Calculated properties

## Cu7Pb (space group Fm-3m)
DFT (PBEsol) results
DOS near E_F (about ±0.2 eV): 0.301 states/eV per atom

## Ba3W2N6 (space group I4/mmm)
r2SCAN meta-GGA results
DOS near E_F (about ±0.4 eV): 0.127 states/eV per atom

## C6H4BrNO3 (space group P21/c), pressurized to 2 GPa
rVV10 results
electron effective mass: 1.59 m0

## MgTlSbBr6 (space group P312)
HSE06 hybrid DFT results
calculated energy band gap: 3.40 eV

## ZnMg3O4 (space group Cmmm), cell parameters taken from Mg3MnO4
r2SCAN+rVV10 results
remark: doubtful
m_h* (harmonic average over directions): 1.651 m0

## InGa4P2Bi3 (space group Imm2)
r2SCAN meta-GGA results
ΔH_f: -0.12 eV atom⁻¹

## WSc2 (space group I4/mmm)
r2SCAN+SOC results
remark: doubtful: it includes the strain energy of another functional's geometry
ΔH_f: 0.34 eV atom⁻¹

## CdCuGe2As4 (space group I-4), +1.2% (001) biaxial strain
HSE06 hybrid DFT results
remark: doubtful: the average over energy may be far from the value at the Fermi level itself, and can even change the other way
DOS near E_F (about ±0.2 eV): 0.419 states/eV per atom

## C4H9NO4Se (space group Pc), pressurized to 1.5 GPa
r2SCAN+D3(BJ) results
first-shell Se bond distance (max.): 1.938 Å
dilatation ΔV/V: -6.995 %

## Cu3Ag (space group P4/nmm)
DFT (PBEsol) results
ΔH_f: 0.05 eV atom⁻¹

## Nb4Au3 (space group P6/mmm)
HSE06 hybrid DFT results
calculated energy band gap: 0.00 eV

## Nb5Au2 (space group I4/mmm)
DFT (PBEsol) results
DOS near E_F (about ±0.2 eV): 0.956 states/eV per atom